First-principles data

Ni3Rh2 in R-3m was studied in r2SCAN meta-GGA, where its interband ε2 averaged over 800–2500 nm equals 61.